r2SCAN meta-GGA run on Nb2WMo2 [R-3m] finished: lattice parameter along the a axis = 4.541 angstrom, c-axis length = 13.91 angstrom, density ρ = 11.26 g cm⁻³, ⟨dNN⟩ = 2.752 angstrom, shortest Mo–neighbor distance in the first coordination shell = 2.739 angstrom, longest Mo bond length in the first coordination shell = 2.805 angstrom
GGA-PBEsol run on Mg3PAs [Pmm2, No. 25], biaxially strained by +3% in the (010) plane finished: lattice parameter along the a axis = 4.358 angstrom, unit-cell parameter b = 4.267 angstrom, c-axis length = 6.385 angstrom, density ρ = 2.500 g cm⁻³, ⟨dNN⟩ = 2.640 angstrom, shortest As–neighbor distance in the first coordination shell = 2.649 angstrom